{"compound": "corundum (aluminum oxide)", "system": "interstitial Cu complexed with La incorporated on the Al sublattice, charge 0, spin 1/2, about C1 symmetry, nucleus: Cu with 3 O at 1.95 to 2.00 Å and 1 Al at 2.17 Å, part of the defect and with the most spin", "method": "DFT-HSE06", "remark": "transition-metal guests' couplings missed their lab check; this charge is never the stable one", "⁶³Cu isotropic hyperfine constant [MHz]": 2934, "axial hyperfine parameter b of copper-63 (A∥ = a_iso + 2b) [MHz]": 58.7}